DFT results

Within r²SCAN, Ca2HgZnS4 (space group I-42m) is found to have a bulk modulus of 52 GPa. Within band alignment (HSE06, as a correction to r2SCAN+rVV10), barium selenite(001) (space group P2$_1$/m) (remark: about 0.3 eV more on a face of like energy) is found to have a lower of the HSE06 electron and hole injection barriers from CdTe of 0.54 eV and a HSE06 hole injection barrier from CdTe at the lowest-energy surface of 0.54 eV.